DFT results

| formula | system | functional | remark | result |
|---|---|---|---|---|
| non-polar orthorhombic (Pbcn) Hf0.5Zr0.5O2 with V on 6.25% of the cation sites and N on 3.12% of the anion sites | stress-free, one quasi-random Hf15Zr15V2O62N2 cell | r²SCAN+rVV10 | - | effective coordination number of oxygen 2.9; mean bond distance of O to its bonded neighbours 2.075 Å; effective coordination number of nitrogen 1.0; mean bond distance of N to its bonded neighbours 1.664 Å |
| the product complex of the gas-phase silylation MoH2Cp2 + SiH4 → MoH2(SiH3)Cp + CpH | singlet | ωB97X-D3(BJ) | - | interatomic distance R(Mo-C) for the bond cleaved during the reaction 2.21 Å; Mo–C Mayer BO (bond cleaved in the reaction) 2.57; interatomic distance R(H-Si) for the bond cleaved during the reaction 3.04 Å; H–Si Mayer BO (bond cleaved in the reaction) 0.00; Mo–Si distance (bond formed in the reaction) 2.47 Å; Mayer bond order of the new Mo–Si bond made by the reaction 0.78 |
| clean Mo(110) | C atom (in C4H4S; bonded to H and 2 C, and to Mo of the surface; C-C 1.43 Å, C-surface Mo 2.59 Å) of reacted thiophene (rearranged), θ = 0.89 nm⁻² | r²SCAN on r²SCAN+rVV10 geometries | other products may be lower | ground-state Bader charge of C -0.17 e; Bader charge of C with the core hole (hole charge included) -1.25 e; increase in the adsorbate's Bader electron population with the core hole (an overestimate of the charge transfer) 0.83 |
| trimethyl(pyrrolidino)silane adsorbed on Co(0001), with a full layer of H in fcc hollows | molecular adsorption, coverage 1.19 nm⁻² | r²SCAN+rVV10 | - | net atoms-in-molecules (Bader) charge on the adsorbate 0.01 e; change in work function on adsorption (ΔΦ) -0.44 eV; magnitude of the net Hirshfeld spin moment on the adsorbate 0.01 μB |
| gas-phase reaction [PbF2]2 → 2 PbF2 | - | ωB97M(2)//PBE0-D3(BJ) | not checked against measurements | ΔH_298K of dissociation 173.2 kJ/mol |
| polar orthorhombic Hf0.5Zr0.5O2 (space group Pca2_1) with 12.5% of the cations replaced by Gd and 12.5% by Ta | no applied stress, random alloy modelled by one Hf12Zr12Gd4Ta4O64 SQS, single-domain, axis convention: 1 the longest axis, 3 parallel to P on the fluorite-referenced branch | GGA-PBEsol | not checked against measurements | piezoelectric strain coefficient d33 -3.0 pm/V; piezoelectric strain coefficient d31 -3.8 pm/V; piezoelectric strain coefficient d32 -2.1 pm/V; piezoelectric strain coefficient d15 -3.5 pm/V; piezoelectric strain coefficient d24 9.8 pm/V; d33,f with in-plane substrate clamping, along c -4.90 pm/V |
| LaF3(0001) | reaction La* + 3 F* + SiCl4(g) → La vacancy + LaF2Cl(g) + SiFCl3(g) at a top La atom (originally bonded to 9 F), 1.33 nm^2 surface supercell | ωB97M-V//r²SCAN+rVV10 | r2SCAN+rVV10 missed its lab check on which materials etch | total reaction energy per atom removed 5.97 eV |
| gas-phase reaction CoCl2(OH2) → CoCl2 + H2O | - | a collision-limit estimate on r²SCAN-D4//PBE0-D3(BJ) | not checked against measurements | upper bound on log10(k∞/s⁻¹) at 200 °C 8.6; upper bound on log10(k∞/s⁻¹) at 300 °C 9.8; upper bound on log10(k∞/s⁻¹) at 400 °C 10.7 |
| WO2F2(ads) on Si-terminated WSi2(112), tetragonal phase | - | rev-vdW-DF2 | this method missed its lab check on binding energies | harmonic-oscillator adsorption free energy at 10 Pa, 200 °C -1.57 eV; harmonic-oscillator adsorption free energy at 10 Pa, 300 °C -1.29 eV; harmonic-oscillator adsorption free energy at 10 Pa, 400 °C -1.00 eV |
| amorphous oxide of In and Zn in the atomic ratio 1:5 | O atom (bonded to 1 In and 3 Zn; 3.33 Å from the defect) at interstitial H (charge -1; as a hydroxyl; nearest metals Zn at 2.3 Å, Zn at 2.3 Å, Zn at 2.6 Å, Zn at 2.7 Å and Zn at 2.9 Å) | r²SCAN | not checked against measurements; a learned potential made the glass; it may ionize in a larger cell; metals trap two of the electrons, and in HSE06 such forms are almost never as stable as charge +1; without the cell's charged background, about 0.2 eV higher per unit of positive charge; with the core hole its sign may differ | initial-state ΔBE(O 1s) vs. the O mean in the defect-free film -0.75 eV; initial-state O 1s core-level binding energy shift relative to the same atom in the defect-free structure -0.15 eV |
| aqueous cleavage of the Si-O bond of Si(CH2Cl)(OH)2-OSiH3 (a cluster model of a low-k film or a silane's monolayer) by HF with H3O⁺ | 3 further explicit waters, etchant at 1 mol/L, its parts already together, a second alternative to the lowest path found, associative path | ωB97M-V/SMD//B3LYP-D4 | this method missed its lab check; the vibrations don't confirm a saddle | ΔG‡(25 °C, largest rise from reactants or any earlier minimum) 72.4 kJ/mol |
| atomic Br adsorbed on Si/Ti-terminated C54-TiSi2(131) (axes a < b < c) | - | rev-vdW-DF2 | this method missed its lab check | surface binding energy of the adsorbate, Eb (negative if bound) -3.78 eV; formation energy with HBr(g) and H2(g) as reference states -2.09 eV |